Computed values

When a Zn atom (bonded to 3 O; 3.89 Å from the defect) at an O vacancy (charge 0; the missing O was bonded to 2 Ga and 1 Zn; nearest metals Ga at 2.1 Å, Ga at 2.4 Å, Zn at 2.6 Å, In at 3.6 Å and In at 3.6 Å) in amorphous InGaZnO4 with a low mass density of 4.75 g cm⁻³ is calculated with HSE06 on r2SCAN geometries (remark: such values missed their lab check; a learned potential made the glass), the ⁶⁷Zn quadrupolar coupling constant C_Q is 49.5 MHz.